Calculated properties

r²SCAN run on Pb3CdRu4O14 [R-3m] finished: shear modulus = 88 GPa, Young's modulus = 221 GPa
r²SCAN run on Ag12Ge6OS12 [P1] finished: volume = 21.6 Å³/atom
the study of doping limits (r²SCAN+rVV10, against HSE06's band edges) run on P2Se3 [P21/c] finished: n-type doping limit below the conduction-band bottom = 0.34 eV
RPBE run on CoRhGe2 [C2/m], (100) surface finished: adsorption energy of H by RPBE = -0.46 eV, adsorption energy of S by RPBE = -0.84 eV, adsorption energy of H less that of S by RPBE = 0.39 eV
r²SCAN run on BiP9 [P21/m], (001) surface plane finished: surface energy = 0.06 J/m2
r²SCAN+rVV10 run on HfGe7Si4Se24 [P1], (101) surface (remark: perhaps lowered by a distortion) finished: surface energy = 0.57 J/m2
r²SCAN run on Rh7Sn [Fm-3m], (331) surface finished: surface energy = 2.15 J/m2
r²SCAN run on Ru14B9 [P63/mmc], (0001) surface plane finished: surface energy = 2.58 J/m2
r²SCAN run on NiSiTe [R-3m] finished: formation energy = -0.26 eV/atom
r²SCAN+rVV10 run on GaTaW11Se6S18 [P63/mcm] finished: net magnetic moment = 0.00 μB/atom
r²SCAN run on BaPt5 [P6/mmm], (11-21) surface plane finished: work function = 4.22 eV
r²SCAN+rVV10 run on Bi3NbO5Cl4 [P21/m] finished: density = 6.41 g/cm³, energy above competing phases = 76 meV/atom, cohesive energy = 4.38 eV/atom
r²SCAN+rVV10 run on GeAs4S8 [F-43m] finished: net magnetic moment = 0.00 μB/atom
r²SCAN+rVV10 run on Pt2CuAg [R-3m], (10-17) surface plane finished: work function = 5.06 eV
r²SCAN run on LuSc(BO3)2 [R-3] finished: bulk modulus = 168 GPa
r²SCAN run on Fe7Ir6Sb7 [R3] finished: formation energy = -0.10 eV/atom
r²SCAN run on Nb2GeB3 [Cmcm] finished: net magnetic moment = 0.00 μB/atom
r²SCAN+rVV10 run on Pd29Se4 [P-42m] finished: volume = 16.2 Å³/atom
r²SCAN run on Fe6Ga [R-3m], point defect H_{i} finished: binding energy of one added H atom = -0.14 eV, volume that one added H atom takes up = 3.2 Å³, change of the cell's net moment with one H atom added = 0.30 μB, net moment lost on adding one H atom = -0.30 μB
r²SCANh run on RaCd26S27 [Fm-3m] finished: density = 5.96 g/cm³, energy above competing phases = 108 meV/atom
r²SCAN+D4 run on 3R-WS2 [R3m] finished: calculated band gap = 1.21 eV; vs lab value: optical gap = 2.07 eV (3R)
r²SCAN run on Pu2C3-type Y2C3, (321) surface plane finished: surface energy = 1.28 J/m2
r²SCAN+DMFT on the frontier bands at 600 K, paramagnetic run on Bi25RuO40 [R3], bands: r2scan, kelvin: 600 finished: paramagnet's gap by DMFT on the frontier bands = 2.2 eV, paramagnet's lasting local moment along one axis by DMFT on the frontier bands = 3 μB
r²SCAN+rVV10 run on Cs5Th4Ir12Si8B4 [Cmmm] finished: density = 7.97 g/cm³, energy above competing phases = 60 meV/atom, cohesive energy = 6.33 eV/atom, states at Fermi level = 0.37 per eV per atom